Relaxed structures from a DFT study of the step O-H* + O-HfI3* → (O)2HfI2* + HI (earlier: HfI4 binds at O-H and loses I as HI) on amorphous SiO2 with 4.1 OH per nm²

They can include metastable forms, forms that only their symmetry keeps from distorting, and reference structures, such as a clean host or a free molecule. Many lattices were held, and may come from another functional. Learned potentials proposed many of the starting structures, and made any amorphous part.

A slab (11 H, 1 Hf, 3 I, 60 O and 29 Si atoms), relaxed in r2SCAN+rVV10 with the first 34 atoms held:
104
Lattice="12.0481 0 0 -0.1842 12.0409 0 0 0 24" pbc="T T F"
H 6.495 8.504 4.75
H 5.891 4.253 4.939
H 1.397 2.37 4.971
H 11.44 11.547 4.986
O 0.269 11.591 5.368
O 0.771 2.226 5.683
O 8.161 3.645 5.842
H 10.633 4.226 5.962
Si 6.606 3.958 6.186
Si 6.571 8.685 6.199
Si 0.771 0.764 6.404
O 7.192 10.182 6.493
H 2.94 4.14 6.634
Si 9.444 3.98 6.777
O 7.549 7.546 6.842
O 5.076 8.57 6.836
O 5.941 2.668 6.897
O 2.237 0.405 6.96
O 6.488 5.182 7.231
O 9.145 0.083 7.454
O 11.695 0.874 7.534
O 9.067 5.368 7.56
O 3.884 10.753 7.625
O 9.703 2.679 7.701
Si 7.654 6.183 7.718
Si 7.948 10.878 7.75
Si 3.326 0.06 8.097
Si 10.2 1.178 8.051
Si 4.285 9.267 8.062
O 8.806 9.659 8.397
O 2.968 8.441 8.585
O 6.863 11.426 8.851
O 5.329 9.28 9.312
O 2.308 11.819 9.435
Si 3.003 4.289 8.081
O 2.974 5.885 8.216
O 4.475 1.167 8.417
Si 5.365 2.524 8.429
O 4.384 3.759 8.737
O 1.807 3.553 8.897
O 7.308 6.444 9.273
Si 2.844 7.019 9.33
O 6.507 2.647 9.611
O 10.318 1.073 9.654
Si 9.226 9.489 9.955
O 1.411 6.791 10.06
O 10.725 9.98 10.212
O 11.737 3.234 10.31
O 4.149 7.016 10.311
Si 1.308 3.284 10.421
O 9.044 3.168 10.522
O 9.012 7.979 10.458
Si 7.103 11.469 10.457
Si 10.45 2.335 10.671
Si 7.651 7.127 10.684
Si 4.95 8.401 10.658
Si 7.61 2.443 10.793
O 8.231 10.396 10.846
Si 2.023 0.265 10.902
O 7.889 0.861 10.851
O 1.966 1.897 10.981
O 0.344 11.771 11.124
O 6.409 8.029 11.234
O 1.712 4.548 11.378
Si 1.181 6.088 11.515
Si 11.47 10.526 11.54
O 5.859 11.218 11.459
O 3.93 9.226 11.593
O 7.941 6.071 11.861
O 2.769 11.597 12.028
O 11.711 6.08 12.104
O 0.273 9.262 12.063
O 10.685 1.786 12.161
O 7.267 2.787 12.371
O 1.963 7.12 12.509
O 10.405 11.144 12.618
Si 3.346 10.236 12.719
Si 1.155 8.406 13.133
Si 5.945 11.212 13.109
Si 10.369 0.608 13.222
H 7.671 4.328 13.406
Si 8.173 6.457 13.432
H 8.05 10.518 13.422
O 6.238 0.694 13.608
O 8.804 0.809 13.599
Si 7.466 1.729 13.649
Si 11.233 6.467 13.633
O 9.694 6.949 13.615
O 2.261 9.464 13.648
O 7.148 10.247 13.635
O 4.572 10.624 13.684
H 7.164 8.442 13.958
O 7.878 4.974 14.115
O 7.141 7.477 14.087
O 0.088 7.738 14.154
O 11.35 0.7 14.494
O 11.428 5.145 14.539
H 11.475 1.539 14.942
O 7.446 2.591 14.989
I 4.597 5.117 15.259
H 10.977 5.15 15.397
Hf 6.993 4.145 16.045
I 8.961 5.726 17.171
I 6.298 2.845 18.307

A slab (11 H, 1 Hf, 3 I, 60 O and 29 Si atoms), relaxed in rev-vdW-DF2 with the first 34 atoms held:
104
Lattice="12.0481 0 0 -0.1842 12.0409 0 0 0 24" pbc="T T F"
H 6.495 8.504 4.75
H 5.891 4.253 4.939
H 1.397 2.37 4.971
H 11.44 11.547 4.986
O 0.269 11.591 5.368
O 0.771 2.226 5.683
O 8.161 3.645 5.842
H 10.633 4.226 5.962
Si 6.606 3.958 6.186
Si 6.571 8.685 6.199
Si 0.771 0.764 6.404
O 7.192 10.182 6.493
H 2.94 4.14 6.634
Si 9.444 3.98 6.777
O 7.549 7.546 6.842
O 5.076 8.57 6.836
O 5.941 2.668 6.897
O 2.237 0.405 6.96
O 6.488 5.182 7.231
O 9.145 0.083 7.454
O 11.695 0.874 7.534
O 9.067 5.368 7.56
O 3.884 10.753 7.625
O 9.703 2.679 7.701
Si 7.654 6.183 7.718
Si 7.948 10.878 7.75
Si 3.326 0.06 8.097
Si 10.2 1.178 8.051
Si 4.285 9.267 8.062
O 8.806 9.659 8.397
O 2.968 8.441 8.585
O 6.863 11.426 8.851
O 5.329 9.28 9.312
O 2.308 11.819 9.435
Si 2.988 4.287 8.084
O 2.906 5.892 8.207
O 4.48 1.172 8.436
Si 5.367 2.54 8.446
O 4.389 3.792 8.756
O 1.798 3.516 8.898
O 7.297 6.427 9.286
Si 2.821 7.02 9.349
O 6.506 2.669 9.642
O 10.318 1.072 9.67
Si 9.242 9.479 9.962
O 1.387 6.817 10.11
O 10.75 9.98 10.226
O 11.741 3.254 10.339
O 4.153 6.987 10.314
Si 1.323 3.278 10.447
O 9.043 7.954 10.464
Si 7.104 11.465 10.471
O 9.044 3.195 10.555
Si 10.451 2.341 10.699
Si 7.662 7.111 10.704
Si 4.951 8.388 10.668
Si 7.605 2.459 10.838
Si 2.047 0.256 10.928
O 7.89 0.865 10.893
O 8.241 10.386 10.867
O 1.998 1.896 11.025
O 0.358 11.766 11.175
O 6.42 8.031 11.257
O 1.75 4.547 11.405
O 5.855 11.201 11.484
Si 1.184 6.083 11.571
O 3.913 9.196 11.618
Si 11.474 10.513 11.587
O 7.947 6.053 11.896
O 0.26 9.229 12.121
O 2.809 11.596 12.062
O 10.696 1.795 12.201
O 11.707 6.049 12.176
O 7.261 2.807 12.43
O 1.981 7.101 12.584
O 10.398 11.136 12.674
Si 3.359 10.217 12.765
Si 5.968 11.194 13.146
Si 1.155 8.39 13.211
Si 10.385 0.618 13.28
H 8.106 10.512 13.44
H 7.644 4.316 13.452
Si 8.149 6.46 13.482
O 6.225 0.688 13.652
O 8.813 0.821 13.679
Si 7.456 1.735 13.718
Si 11.22 6.442 13.714
O 9.68 6.961 13.685
O 2.259 9.47 13.72
O 7.198 10.24 13.673
O 4.603 10.572 13.74
H 7.16 8.47 13.997
O 7.1 7.492 14.121
O 7.842 4.972 14.172
O 0.093 7.714 14.251
O 11.393 0.712 14.548
O 11.384 5.105 14.63
H 11.536 1.571 14.977
O 7.403 2.59 15.075
I 4.542 5.145 15.294
H 10.915 5.13 15.492
Hf 6.929 4.161 16.117
I 8.895 5.752 17.246
I 6.201 2.882 18.386

A slab (11 H, 1 Hf, 3 I, 60 O and 29 Si atoms), relaxed in PBEsol with the first 34 atoms held:
104
Lattice="12.0481 0 0 -0.1842 12.0409 0 0 0 24" pbc="T T F"
H 6.495 8.504 4.75
H 5.891 4.253 4.939
H 1.397 2.37 4.971
H 11.44 11.547 4.986
O 0.269 11.591 5.368
O 0.771 2.226 5.683
O 8.161 3.645 5.842
H 10.633 4.226 5.962
Si 6.606 3.958 6.186
Si 6.571 8.685 6.199
Si 0.771 0.764 6.404
O 7.192 10.182 6.493
H 2.94 4.14 6.634
Si 9.444 3.98 6.777
O 7.549 7.546 6.842
O 5.076 8.57 6.836
O 5.941 2.668 6.897
O 2.237 0.405 6.96
O 6.488 5.182 7.231
O 9.145 0.083 7.454
O 11.695 0.874 7.534
O 9.067 5.368 7.56
O 3.884 10.753 7.625
O 9.703 2.679 7.701
Si 7.654 6.183 7.718
Si 7.948 10.878 7.75
Si 3.326 0.06 8.097
Si 10.2 1.178 8.051
Si 4.285 9.267 8.062
O 8.806 9.659 8.397
O 2.968 8.441 8.585
O 6.863 11.426 8.851
O 5.329 9.28 9.312
O 2.308 11.819 9.435
Si 2.992 4.287 8.092
O 2.931 5.892 8.207
O 4.479 1.171 8.419
Si 5.365 2.536 8.439
O 4.388 3.782 8.758
O 1.797 3.535 8.908
O 7.31 6.423 9.288
Si 2.832 7.019 9.346
O 6.501 2.656 9.635
O 10.318 1.064 9.665
Si 9.23 9.48 9.963
O 1.397 6.805 10.093
O 10.738 9.97 10.227
O 11.734 3.243 10.34
O 4.152 6.993 10.319
Si 1.313 3.28 10.448
O 9.041 3.18 10.536
O 9.03 7.958 10.464
Si 7.1 11.457 10.47
Si 10.445 2.331 10.69
Si 7.657 7.112 10.707
Si 4.947 8.393 10.662
Si 7.606 2.447 10.822
Si 2.032 0.258 10.917
O 7.88 0.857 10.889
O 8.235 10.384 10.869
O 1.982 1.895 11.017
O 0.345 11.766 11.148
O 6.41 8.023 11.252
O 1.735 4.545 11.409
O 5.851 11.193 11.48
Si 1.187 6.087 11.555
O 3.916 9.205 11.612
Si 11.472 10.513 11.573
O 7.943 6.062 11.906
O 0.271 9.239 12.099
O 2.786 11.596 12.051
O 10.678 1.787 12.192
O 11.712 6.068 12.151
O 7.269 2.81 12.409
O 1.986 7.105 12.562
Si 3.348 10.224 12.747
O 10.411 11.13 12.669
Si 5.949 11.205 13.139
Si 1.157 8.391 13.183
Si 10.376 0.606 13.263
H 7.607 4.324 13.498
Si 8.157 6.468 13.489
O 6.218 0.701 13.633
O 8.798 0.784 13.65
H 8.064 10.616 13.586
Si 7.462 1.731 13.683
Si 11.247 6.439 13.697
O 9.698 6.92 13.69
O 2.261 9.465 13.702
O 7.163 10.251 13.692
O 4.577 10.601 13.728
H 7.19 8.51 13.966
O 7.14 7.531 14.115
O 7.812 4.998 14.202
O 0.096 7.727 14.225
O 11.36 0.715 14.543
O 11.464 5.11 14.602
H 11.485 1.577 14.969
O 7.438 2.6 15.027
H 10.984 5.131 15.465
I 4.775 5.251 15.995
Hf 7.185 4.113 16.213
I 9.216 5.68 17.206
I 6.847 2.664 18.454

A slab (10 H, 1 Hf, 2 I, 60 O and 29 Si atoms), relaxed in r2SCAN+rVV10 with the first 34 atoms held:
102
Lattice="12.0481 0 0 -0.1842 12.0409 0 0 0 23" pbc="T T F"
H 6.495 8.504 4.75
H 5.891 4.253 4.939
H 1.397 2.37 4.971
H 11.44 11.547 4.986
O 0.269 11.591 5.368
O 0.771 2.226 5.683
O 8.161 3.645 5.842
H 10.633 4.226 5.962
Si 6.606 3.958 6.186
Si 6.571 8.685 6.199
Si 0.771 0.764 6.404
O 7.192 10.182 6.494
H 2.94 4.14 6.634
Si 9.444 3.98 6.777
O 7.549 7.546 6.842
O 5.076 8.57 6.836
O 5.941 2.668 6.897
O 2.237 0.405 6.96
O 6.488 5.182 7.231
O 9.145 0.083 7.454
O 11.695 0.874 7.534
O 9.067 5.368 7.56
O 3.884 10.753 7.625
O 9.703 2.679 7.701
Si 7.654 6.183 7.718
Si 7.948 10.878 7.75
Si 3.326 0.06 8.097
Si 10.2 1.178 8.051
Si 4.285 9.267 8.062
O 8.806 9.659 8.397
O 2.968 8.441 8.585
O 6.863 11.426 8.851
O 5.329 9.28 9.312
O 2.308 11.819 9.435
Si 3.024 4.287 8.072
O 3.022 5.884 8.194
O 4.47 1.163 8.409
Si 5.362 2.513 8.413
O 4.393 3.751 8.743
O 1.82 3.552 8.873
O 7.331 6.402 9.293
Si 2.854 7.013 9.304
O 6.534 2.611 9.541
O 10.35 1.097 9.654
O 1.394 6.778 9.976
Si 9.18 9.489 9.972
O 11.752 3.275 10.278
O 4.13 7.019 10.318
O 10.646 10.052 10.28
Si 1.322 3.291 10.395
O 9.026 7.961 10.419
O 9.047 3.199 10.453
Si 7.088 11.496 10.46
Si 10.456 2.389 10.637
Si 7.629 2.447 10.72
Si 7.699 7.076 10.714
Si 4.975 8.381 10.66
O 7.958 0.866 10.817
Si 1.993 0.264 10.892
O 8.128 10.341 10.857
O 1.96 1.901 10.97
O 0.307 11.802 11.137
O 6.414 7.945 11.249
O 1.75 4.565 11.335
Si 1.172 6.093 11.432
O 5.822 11.366 11.466
O 4.005 9.227 11.634
Si 11.378 10.615 11.604
O 8.073 6.065 11.918
O 11.713 6.036 12.035
O 2.727 11.568 12.008
O 10.668 1.907 12.154
O 7.173 2.838 12.229
O 0.143 9.344 12.181
O 1.909 7.171 12.416
Si 3.337 10.234 12.715
O 10.329 11.305 12.659
Si 1.087 8.414 13.117
Si 5.881 11.379 13.118
Si 10.306 0.777 13.245
Si 8.434 6.594 13.43
O 8.524 8.196 13.488
H 7.762 8.799 13.499
O 6.175 0.857 13.641
O 8.747 1.043 13.641
Si 7.38 1.93 13.577
O 2.248 9.431 13.622
H 7.991 10.844 13.615
Si 11.459 6.193 13.661
O 7.106 10.462 13.67
O 4.525 10.732 13.686
O 9.882 6.052 13.899
O 0.074 7.633 14.131
I 3.895 4.445 14.233
O 7.327 5.969 14.439
O 11.276 0.888 14.529
O 0.093 4.975 14.487
O 7.273 2.943 14.827
H 1.002 5.08 14.784
H 11.399 1.75 14.933
Hf 6.376 4.572 15.304
I 6.4 4.918 17.972

A slab (10 H, 1 Hf, 2 I, 60 O and 29 Si atoms), relaxed in rev-vdW-DF2 with the first 34 atoms held:
102
Lattice="12.0481 0 0 -0.1842 12.0409 0 0 0 23" pbc="T T F"
H 6.495 8.504 4.75
H 5.891 4.253 4.939
H 1.397 2.37 4.971
H 11.44 11.547 4.986
O 0.269 11.591 5.368
O 0.771 2.226 5.683
O 8.161 3.645 5.842
H 10.633 4.226 5.962
Si 6.606 3.958 6.186
Si 6.571 8.685 6.199
Si 0.771 0.764 6.404
O 7.192 10.182 6.494
H 2.94 4.14 6.634
Si 9.444 3.98 6.777
O 7.549 7.546 6.842
O 5.076 8.57 6.836
O 5.941 2.668 6.897
O 2.237 0.405 6.96
O 6.488 5.182 7.231
O 9.145 0.083 7.454
O 11.695 0.874 7.534
O 9.067 5.368 7.56
O 3.884 10.753 7.625
O 9.703 2.679 7.701
Si 7.654 6.183 7.718
Si 7.948 10.878 7.75
Si 3.326 0.06 8.097
Si 10.2 1.178 8.051
Si 4.285 9.267 8.062
O 8.806 9.659 8.397
O 2.968 8.441 8.585
O 6.863 11.426 8.851
O 5.329 9.28 9.312
O 2.308 11.819 9.435
Si 3.006 4.28 8.074
O 2.943 5.887 8.187
O 4.474 1.169 8.429
Si 5.363 2.53 8.429
O 4.396 3.785 8.764
O 1.81 3.5 8.866
O 7.319 6.385 9.308
Si 2.827 7.014 9.321
O 6.536 2.635 9.566
O 10.352 1.096 9.67
O 1.361 6.813 10.024
Si 9.194 9.478 9.98
O 11.757 3.297 10.306
O 4.133 6.987 10.319
O 10.669 10.049 10.293
Si 1.337 3.282 10.415
O 9.055 7.934 10.424
O 9.048 3.227 10.483
Si 7.089 11.491 10.477
Si 10.458 2.396 10.663
Si 7.71 7.057 10.736
Si 4.974 8.365 10.669
Si 7.625 2.462 10.76
Si 2.016 0.253 10.918
O 7.96 0.87 10.854
O 8.134 10.327 10.878
O 1.988 1.898 11.015
O 0.321 11.792 11.184
O 1.795 4.566 11.345
O 6.422 7.942 11.278
Si 1.174 6.086 11.48
O 5.819 11.351 11.5
Si 11.382 10.598 11.649
O 3.985 9.195 11.657
O 8.083 6.045 11.956
O 2.763 11.566 12.043
O 11.712 5.991 12.104
O 10.679 1.918 12.193
O 0.123 9.304 12.238
O 7.167 2.859 12.28
O 1.926 7.148 12.487
O 10.327 11.295 12.714
Si 3.346 10.212 12.761
Si 1.082 8.389 13.193
Si 5.898 11.366 13.166
Si 10.324 0.784 13.297
Si 8.437 6.593 13.48
O 8.59 8.201 13.52
H 7.84 8.839 13.543
Si 7.377 1.943 13.638
O 6.165 0.857 13.697
O 8.754 1.046 13.712
Si 11.458 6.141 13.746
O 2.243 9.43 13.693
O 7.151 10.466 13.724
O 4.548 10.687 13.744
H 8.016 10.919 13.747
O 9.868 5.992 13.98
O 0.076 7.593 14.223
I 3.871 4.425 14.271
O 7.286 6.008 14.487
O 11.314 0.904 14.582
O 0.086 4.906 14.581
O 7.263 2.961 14.898
H 1.012 5.002 14.862
H 11.458 1.788 14.96
Hf 6.346 4.596 15.362
I 6.359 4.956 18.035

A slab (10 H, 1 Hf, 2 I, 60 O and 29 Si atoms), relaxed in PBEsol with the first 34 atoms held:
102
Lattice="12.0481 0 0 -0.1842 12.0409 0 0 0 23" pbc="T T F"
H 6.495 8.504 4.75
H 5.891 4.253 4.939
H 1.397 2.37 4.971
H 11.44 11.547 4.986
O 0.269 11.591 5.368
O 0.771 2.226 5.683
O 8.161 3.645 5.842
H 10.633 4.226 5.962
Si 6.606 3.958 6.186
Si 6.571 8.685 6.199
Si 0.771 0.764 6.404
O 7.192 10.182 6.494
H 2.94 4.14 6.634
Si 9.444 3.98 6.777
O 7.549 7.546 6.842
O 5.076 8.57 6.836
O 5.941 2.668 6.897
O 2.237 0.405 6.96
O 6.488 5.182 7.231
O 9.145 0.083 7.454
O 11.695 0.874 7.534
O 9.067 5.368 7.56
O 3.884 10.753 7.625
O 9.703 2.679 7.701
Si 7.654 6.183 7.718
Si 7.948 10.878 7.75
Si 3.326 0.06 8.097
Si 10.2 1.178 8.051
Si 4.285 9.267 8.062
O 8.806 9.659 8.397
O 2.968 8.441 8.585
O 6.863 11.426 8.851
O 5.329 9.28 9.312
O 2.308 11.819 9.435
Si 3.008 4.284 8.084
O 2.97 5.891 8.188
O 4.473 1.168 8.412
Si 5.362 2.526 8.423
O 4.394 3.775 8.764
O 1.806 3.535 8.889
O 7.334 6.393 9.306
Si 2.841 7.013 9.323
O 6.528 2.618 9.566
O 10.356 1.091 9.665
O 1.385 6.795 10.029
Si 9.191 9.483 9.978
O 11.754 3.284 10.328
O 4.138 6.995 10.325
O 10.667 10.044 10.286
Si 1.332 3.288 10.431
O 9.052 7.943 10.427
O 9.046 3.212 10.473
Si 7.09 11.483 10.474
Si 7.627 2.444 10.749
Si 10.452 2.382 10.662
Si 7.707 7.074 10.733
Si 4.972 8.374 10.663
O 7.964 0.858 10.841
Si 2.009 0.259 10.908
O 8.134 10.325 10.878
O 1.983 1.899 11.007
O 0.316 11.798 11.163
O 6.418 7.952 11.266
O 1.787 4.558 11.375
Si 1.192 6.086 11.491
O 5.822 11.344 11.495
Si 11.392 10.596 11.63
O 3.991 9.206 11.651
O 8.069 6.071 11.96
O 2.752 11.57 12.032
O 11.726 6.02 12.099
O 10.651 1.897 12.191
O 0.157 9.312 12.197
O 7.173 2.839 12.267
O 1.946 7.148 12.492
Si 3.343 10.223 12.744
O 10.347 11.275 12.706
Si 1.099 8.401 13.168
Si 5.888 11.368 13.155
Si 10.309 0.754 13.284
Si 8.421 6.615 13.48
Si 7.376 1.919 13.615
O 8.52 8.217 13.557
H 7.79 8.885 13.558
O 6.149 0.857 13.686
O 8.732 0.988 13.689
Si 11.463 6.193 13.731
O 2.251 9.438 13.679
O 7.137 10.477 13.73
O 4.535 10.701 13.732
H 7.97 10.984 13.811
O 9.875 6.057 13.957
O 0.081 7.641 14.205
O 7.32 5.957 14.497
O 11.273 0.881 14.582
O 0.086 4.974 14.585
O 7.298 2.926 14.881
H 0.997 5.105 14.9
H 11.383 1.761 14.978
I 3.952 4.585 15.564
Hf 6.649 4.577 15.614
I 7.609 4.866 18.097
